Task: estimate the r2SCAN+rVV10 with HSE06 band edges result for a film of wolframite-type InNbO4 (010) on cubic SrF2 (111).
Answer: valence-band offset (film minus the substrate) 2.39 eV and conduction-band offset (film minus the substrate) -1.81 eV

Q: What does r2SCAN+rVV10 with HSE06 band edges give for a film of monoclinic SrAl4O7 (100) on monoclinic HfSe3 (001)?
A: The valence-band offset (film minus the substrate) is -0.84 eV and the conduction-band offset (film minus the substrate) is 3.92 eV.

Q: What does r2SCAN+rVV10 with HSE06 band edges give for a film of rhombohedral LaAlO3 (0001) on rhombohedral MgB9N (0001)?
A: The valence-band offset (film minus the substrate) is -2.48 eV and the conduction-band offset (film minus the substrate) is 0.41 eV.

Q: What does r2SCAN+rVV10 with HSE06 band edges give for a film of tetragonal SnO (001) on cubic LaAlO3 (100)?
A: The valence-band offset (film minus the substrate) is 3.21 eV and the conduction-band offset (film minus the substrate) is -1.41 eV.

Task: estimate the r2SCAN+rVV10 with HSE06 band edges result for P-4m2 AlGaAs2(100) [zincblende (110)] on Pnma GdScO3(001) (remark: 4f levels left out).
Answer: valence-band offset (film minus the substrate) 2.76 eV and conduction-band offset (film minus the substrate) -1.77 eV

Q: What does r2SCAN+rVV10 with HSE06 band edges give for a film of tetragonal AlGaAs2 (112) [zincblende (110)] on tetragonal AlInP2 (112) [zincblende (110)], fit 2 (remark: not checked against measurements)?
A: The valence-band offset (film minus the substrate) is 0.45 eV and the conduction-band offset (film minus the substrate) is 0.01 eV.

Q: What does r2SCAN+rVV10 give for F-43m InP(100) on F-43m CdSe(100), fit 4?
A: The valence-band offset (film minus the substrate) is 0.05 eV.

Task: estimate the r2SCAN+rVV10 with dielectric-dependent hybrid r2SCAN band edges result for F-43m AlAs(110) on I-42d CuGaSe2(110), fit 3 (remark: this method missed its lab check).
Answer: valence-band offset (film minus the substrate) -0.28 eV and conduction-band offset (film minus the substrate) 0.64 eV

Task: estimate the r2SCAN+rVV10 with HSE06 band edges result for a film of orthorhombic SrSi6N8 (100) on tetragonal TeO2 (101).
Answer: valence-band offset (film minus the substrate) 1.31 eV and conduction-band offset (film minus the substrate) 1.62 eV

Task: estimate the r2SCAN+rVV10 with HSE06 band edges result for a film of orthorhombic Ba3P4 (100) on orthorhombic CaSc2O4 (001).
Answer: valence-band offset (film minus the substrate) 2.73 eV and conduction-band offset (film minus the substrate) -1.39 eV

Q: What does r2SCAN+rVV10 with HSE06 band edges give for a film of cubic BaZrO3 (100) on cubic PbSe (100)?
A: The valence-band offset (film minus the substrate) is -2.57 eV.

Task: estimate the r2SCAN+rVV10 with HSE06 band edges result for a film of orthorhombic Rh2O3 (100) on trigonal Rb2PtC2 (10-10).
Answer: valence-band offset (film minus the substrate) -1.92 eV and conduction-band offset (film minus the substrate) -0.84 eV

Task: estimate the r2SCAN+rVV10 result for I-42d CuBSe2(103) on I-42d CuGaS2(103) (remark: not checked against measurements).
Answer: valence-band offset (film minus the substrate) 0.35 eV and conduction-band offset (film minus the substrate) 0.72 eV

Q: What does r2SCAN+rVV10 with HSE06 band edges give for P-4m2 InGaSb2(100) [zincblende (110)] on I-42d ZnGeP2(110)?
A: The valence-band offset (film minus the substrate) is 0.62 eV and the conduction-band offset (film minus the substrate) is -1.13 eV.

Task: estimate the r2SCAN+rVV10 with HSE06 band edges result for a film of monoclinic NdSe2 (100) on cubic Mg3P2 (100) (remark: 4f levels left out).
Answer: valence-band offset (film minus the substrate) -0.18 eV and conduction-band offset (film minus the substrate) -1.96 eV

Q: What does r2SCAN+rVV10 give for a film of tetragonal AlGaAs2 (100) [zincblende (110)] on tetragonal AlInAs2 (112) [zincblende (110)], fit 3 (remark: not checked against measurements)?
A: The valence-band offset (film minus the substrate) is -0.14 eV and the conduction-band offset (film minus the substrate) is 0.10 eV.